Computed values

When a neutral Mg-on-Pt antisite in MgPtAs (F-43m) (48-atom cell) is calculated with mBEEF, the density of states within about 0.4 eV of the Fermi level is 0.392 states/eV per atom.
When a nickel dopant on a zinc site (NiZn) (site 1 of 3) in InZn4Pt3Sr2 (#21) (1 in 12) is calculated with BEEF-vdW, the density of states within about 0.4 eV of the Fermi level is 0.462 states/eV per atom.
We ran PBEsol on a neutral carbon monovacancy (v_C) (next to 6 Ta) in Ta2HfV2C5 (#160) (40-atom cell) and found that its density of states within about 0.4 eV of the Fermi level is 0.395 states/eV per atom.
When a tin dopant on a bismuth site (SnBi) in BiInPt5 (#123) (1 in 4) is calculated with optB88-vdW, the density of states within about 0.4 eV of the Fermi level is 0.403 states/eV per atom.
We ran r2SCAN on Cd2Al10Ag3Au9Sr6 (#3) (close pair) and found that its density of states within about 0.4 eV of the Fermi level is 0.446 states/eV per atom.
When a selenium dopant on a carbon site (SeC) in GaCrNbC (#186) (1 in 8) is calculated with rev-vdW-DF2, the density of states within about 0.4 eV of the Fermi level is 0.716 states/eV per atom.
We ran LDA on an arsenic dopant on a germanium site (AsGe) in TiCuGe (#62) (25% As) and found that its density of states within about 0.4 eV of the Fermi level is 0.658 states/eV per atom.
When a phosphorus dopant on a nitrogen site (PN) in WTiN (#109) (1 in 10) is calculated with HSE06, the density of states within about 0.4 eV of the Fermi level is 0.391 states/eV per atom.
When F substituting for P in MoP (P-6m2) (5.56% F) is calculated with PBEsol, the density of states within about 0.4 eV of the Fermi level is 0.476 states/eV per atom.
We ran r2SCAN on a copper dopant on a nickel site (CuNi) in Ni4Sc3Ge2Si2 (#71) (12.5% Cu) and found that its density of states within about 0.4 eV of the Fermi level is 0.461 states/eV per atom.
We ran HISS on a manganese dopant on a molybdenum site (MnMo) in Ir3Mo (#194) (1 in 6) and found that its density of states within about 0.4 eV of the Fermi level is 0.344 states/eV per atom, its spin polarisation near the Fermi level is 2.12 %, its net spin moment of the cell is 4.724 μB and its largest spin moment on one atom is 4.330 μB.
We ran HSE06 on Hf2TiNi2 (C2/m) and found that its density of states within about 0.4 eV of the Fermi level is 0.761 states/eV per atom.